| Crystal | Space group | Case | Functional | Remark | Result | lab value |
|---|---|---|---|---|---|---|
| MoReS₃Se | Cm | isolated sheet, 3-layer stack | r²SCAN+SOC | - | density of states within about 0.2 eV of the Fermi level 0.477 states/eV per atom | - |
| H₆IrK₂Rb | Fm3̄m | Sr dopant on a Rb site, on 1 of 4 sublattice sites | LDA | - | calculated widest gap near the Fermi level 2.178 eV; calculated gap between filled and empty levels 0.000 eV | - |
| Ta2PtAl3 | P63/mmc | (10-10) surface, 4.5 Å film | GGA-PBEsol | - | density of states within about 0.2 eV of the Fermi level 1.018 states/eV per atom | - |
| CoCr₃ | Pm3̄n | neutral Co vacancy, in the chromium-rich limit, using a cell of 32 atoms | MACE-MPA-0 (machine-learned potential) | - | formation energy 2.9 eV | - |
| AgPd₉Zn₂ | P4/mmm | neutral Pd vacancy (site 2 of 4), 48 atoms/cell | r²SCAN | - | density of states within about 0.4 eV of the Fermi level 0.798 states/eV per atom | - |
| I₆Li₂Te | R3̄ | isolated sheet, layer number N = 1 | r²SCAN+D3(BJ) | - | cleavage energy 0.2 J/m2 | - |
| AlAuCu | Ama2 | - | LDA | doubtful | density of states within about 0.4 eV of the Fermi level 0.253 states/eV per atom | - |
| 1T-Te₂V | - | Sb dopant on a vanadium site, on 1 of 9 sublattice sites | BEEF-vdW | - | density of states within about 0.4 eV of the Fermi level 0.757 states/eV per atom; spin polarisation near the Fermi level 49.60 %; net spin moment of the cell 11.21 μB; largest spin moment on one atom 1.570 μB | - |
| Y2IrPd3Ga4 | P-4m2 | Si substituting for Ga (site 2 of 3), 1 in 12 | r²SCAN+SOC | doubtful: it includes the strain energy of another functional's geometry | substitution energy 0.0 eV | - |
| CdRb₂S₄Zn₂ | C2/m | neutral Zn vacancy, 36 atoms/cell | GGA-PBEsol | doubtful | net spin moment of the cell 0.474 μB; largest spin moment on one atom 0.126 μB | - |
| stannite Cu₂HgSiTe₄ | I4̄2m | Au dopant on a Hg site, on 1 of 5 sublattice sites | mBEEF | - | calculated widest gap near the Fermi level 0.285 eV; calculated gap between filled and empty levels 0.000 eV | - |
| Hf₅MoRu₄ | P4/mmm | (110)-oriented surface, film thickness 9.1 Å | GGA-PBEsol | - | work function 4.4 eV | - |
| MgTi3O6 | R-3 | (11-20) surface, 5.2 Å film | r²SCAN | - | electron affinity 3.8 eV | - |
| ClInO₄Sb₂ | P4/mmm | - | GGA-PBEsol | - | volume 15 Å³/atom | - |
| AlGa₅NP₅ | Pm | neutral P-on-Ga antisite defect (site 1 of 5), 24 atoms/cell | DD-r²SCANH | - | calculated widest gap near the Fermi level 0.417 eV; calculated gap between filled and empty levels 0.401 eV | - |
| ThIrBi | F-43m | - | PET-MAD-S 1.6+D3(BJ) (machine-learned potential) | - | shear modulus (Hill average) 32.55 GPa; Young's modulus (Hill average) 89.33 GPa; elastic constant C11 182.7 GPa; elastic constant C12 83.34 GPa; elastic constant C44 24.37 GPa; Poisson's ratio (Hill average) 0.372 | - |
| Fe₃O₄ | Fd3̄m | - | r²SCAN | - | density of states within about 0.4 eV of the Fermi level 0.474 states/eV per atom; spin polarisation near the Fermi level -99.89 %; largest spin moment on one atom 3.962 μB | ordered moment = 4 μB (powder, for Fe, 298 K, A (tetrahedral) site, room temperature uncertain) |
| HfS₂Te₂V | P2/m | As dopant on a Te site, on 1 of 8 sublattice sites | rVV10 | - | density of states within about 0.4 eV of the Fermi level 0.606 states/eV per atom; spin polarisation near the Fermi level 53.04 %; net spin moment of the cell 4.365 μB; largest spin moment on one atom 1.288 μB | - |
| CuIn₂Pd₅ | Pbam | Pt dopant on a Cu site, on 1 of 4 sublattice sites | r²SCAN+SOC | - | density of states within about 0.4 eV of the Fermi level 0.487 states/eV per atom | - |
| Ni5Ge | Cmmm | (010) surface, 10.4 Å film | GGA-PBEsol | - | work function 5.0 eV | - |
| Ni₄UZn | F4̄3m | Co dopant on a Ni site, on 1 of 16 sublattice sites | r²SCAN | - | lattice constant a 6.787 Å; mean distance from the doped site to its 6 nearest neighbours 2.404 Å; change in volume per atom -0.213 % | - |
| N₂O₃Zr₈ | C2/m | - | r²SCAN | - | shortest distance between two atoms 2.209 Å | - |
| La₄Se₅Sr | I4/mmm | (001)-oriented surface, film thickness 15.1 Å | vdW-DF3-opt1 | - | density of states within about 0.2 eV of the Fermi level 0.450 states/eV per atom | - |
| MoNb₆Ru | I4/mmm | Au dopant on a Ru site, on 1 of 4 sublattice sites | SevenNet-0 (machine-learned potential) | - | substitution energy 0.7 eV | - |